{"formula": "amorphous InGaZnO4 (cooled at 270 K/ps)", "case": "O atom (bonded to 1 Ga and 2 Zn; to 1 Ga and 3 Zn without the defect; 2.46 Å from the defect) at an O vacancy (charge 0; the missing O was bonded to 1 In and 2 Ga; nearest metals Ga at 1.7 Å, In at 2.0 Å, Ga at 2.1 Å, Ga at 3.0 Å and Zn at 3.3 Å)", "xc": "HSE06 on r²SCAN geometries", "remark": "such values missed their lab check; a learned potential made the glass; the sign means little, as η is near 1", "¹⁷O quadrupole coupling constant (C_Q) [MHz]": 4.23}
{"formula": "a-InGaZnO (In:Ga:Zn = 1:3:2)", "case": "O atom (bonded to 2 Ga and 2 Zn; to 1 In and 2 Zn without the defect; 2.82 Å from the defect) at interstitial H (charge -1; as H on metal; nearest metals In at 1.8 Å, Zn at 2.2 Å, Zn at 2.9 Å, Zn at 2.9 Å and Ga at 3.1 Å)", "xc": "DFT (r2SCAN)", "remark": "such values missed their lab check; a learned potential made the glass; usually not the lowest form at this charge; includes a lasting rearrangement of the glass", "¹⁷O quadrupole coupling constant (C_Q) [MHz]": -2.61, "ηQ": 0.48}
{"formula": "amorphous indium-zinc oxide (5:1 In:Zn)", "case": "O atom (bonded to 4 In and 1 Zn at 2.21 to 2.38 Å), pristine, quenched model 1", "xc": "DFT (r2SCAN)", "remark": "such values missed their lab check; a learned potential made the glass", "¹⁷O quadrupole coupling constant (C_Q) [MHz]": 1.42, "ηQ": 0.65}